{"formula": "CH₄N₂Se", "sg": "P-42₁m", "case": "+1% biaxial strain in the (001) plane", "xc": "r2SCAN+D4", "calculated band gap [eV]": 3.71}
{"formula": "Nb8Ni3Pd", "sg": "C2/m", "xc": "r²SCAN", "cell volume per atom [A^3/atom]": 15.8}
{"formula": "Zr₂Ti₂Zn", "sg": "Cmmm", "xc": "DFT-LDA", "remark": "doubtful: it includes the strain energy of another functional's geometry", "E_f [eV per atom]": -0.03}
{"formula": "SnTaNbTe₆", "sg": "Cm", "xc": "r2SCAN+rVV10", "E_f [eV per atom]": -0.34}
{"formula": "Hg₃Be₂S₅", "sg": "R3m", "xc": "rMS-RPBEl", "remark": "doubtful: it includes the strain energy of another functional's geometry", "E_f [eV per atom]": -0.30}
{"formula": "WSnSeS₃", "case": "nanosheet", "xc": "r²SCAN", "electronic density of states near the Fermi level (within about 0.2 eV) [states/eV per atom]": 0.276}
{"formula": "Cr₂Ru₅Rh₅", "sg": "P4mm", "case": "P4mm order with 62% unlike pairs", "xc": "MS2", "electronic density of states near the Fermi level (within about 0.4 eV) [states/eV per atom]": 1.051}
{"formula": "LiFeHfSnO6", "sg": "R3", "case": "on the lattice of LiFeHfTiO6", "xc": "TASK", "magnetic moment per atom [μ_B/atom]": 0.50}
{"formula": "PdNi₂In", "sg": "P4/mmm", "case": "-1% biaxial strain in the (001) plane", "xc": "GGA-PBEsol", "electronic density of states near the Fermi level (within about 0.2 eV) [states/eV per atom]": 1.002, "⟨v_F⟩ [10⁵ m/s]": 2.499, "spin polarization near E_F [%]": -46.05, "largest single-site spin moment (m_max) [μB]": 0.295, "strain-induced change in total energy [meV/atom]": 1.496, "mean biaxial stress (tension positive) [GPa]": -1.791}
{"formula": "SrNiH₆", "sg": "R-3m", "xc": "GGA-PBEsol", "remark": "without LO-TO splitting", "ω_max(Γ) [cm⁻¹]": 1984}
{"formula": "ordered Zr₀.₅Ti₂.₅S₄", "sg": "Cmmm", "case": "+1.5% uniaxial strain along [001]", "xc": "GFN1-xTB (tight binding)", "cell volume per atom [A^3/atom]": 17.3}
{"formula": "Be4ZnSe5", "sg": "I-4m2", "xc": "GFN1-xTB (tight binding)", "bulk modulus K [GPa]": 77}
{"formula": "ordered BeS₀.₅Se₀.₅", "sg": "I-42d", "case": "-3% biaxial strain in the (100) plane", "xc": "HSE", "remark": "doubtful", "CBM effective mass [m_e]": 0.34}
{"formula": "Sb₈S₉", "sg": "R-3m", "case": "-0.8% uniaxial strain along [1-100]", "xc": "r2SCAN+D3(BJ)", "cell volume per atom [A^3/atom]": 25.1}
{"formula": "GdScSi", "sg": "I4/mmm", "xc": "PET-OMat-S (machine-learned potential)", "cell volume per atom [A^3/atom]": 23.2}
{"formula": "Tl2WBr6", "sg": "Fm-3m", "xc": "HSE", "electronic density of states near the Fermi level (within about 0.2 eV) [states/eV per atom]": 1.059}